Calculated properties

purple plague (AuAl2), gallium at the aluminum position, 1 in 16; rSCAN (remark: doubtful: it includes the strain energy of another functional's geometry); substitution energy 0.42 eV
Pd2GeSi (space group P4mm), Pt substituting for Pd (10-fold site), 1 in 16; optB86b-vdW (remark: doubtful: it includes the strain energy of another functional's geometry); substitution energy -0.06 eV
BaCoSe2O8 (space group #148), sulfur at the oxygen position (4-fold site), 1 in 24; BEEF-vdW (remark: doubtful: it includes the strain energy of another functional's geometry); substitution energy 2.26 eV
wurtz-stannite Ag2CdGeS4, silicon at the germanium position, 1 in 4; DFT (r2SCAN); substitution energy -1.04 eV